Calculated properties

the reaction cyclo[C(CH2)CHCHCHCH]* + O* → cyclo[C(CH)CHCHCHCH]* + OH* on Ru(0001) by optB88-vdW//rev-vdW-DF2 (remark: the same calculation in rev-vdW-DF2 missed its lab check) => activation energy relative to the separately adsorbed reactants 1.90 eV
surface step CH2CCH2* + O* → CH2CCH* + OH* on the (321) face of molybdenum by RPBE//rev-vdW-DF2 => activation energy relative to the separately adsorbed reactants 1.11 eV
surface step NH3* + I* → NH2* + HI* on the (111) face of rhodium by RPBE//rev-vdW-DF2 (remark: only an estimate, as no saddle converged) => activation energy relative to the separately adsorbed reactants 2.66 eV
reaction Ir(MeCp)(chd)* + O* → Ir(chd)* + cyclo[C(CH3)(O)CHCHCHCH]* on Ir(111), chd: 1,3-cyclohexadiene by r2SCAN+rVV10//rev-vdW-DF2 (remark: the same calculation in rev-vdW-DF2 missed its lab check; the path may rise further; only an estimate, as no saddle converged) => activation energy relative to the separately adsorbed reactants 0.61 eV